CrCo2 in Pnma, No. 62 (in the unit cell of CrRh2) was studied in DFT-PBEsol (remark: doubtful), where its magnetic moment equals 0.09 Bohr magnetons per atom.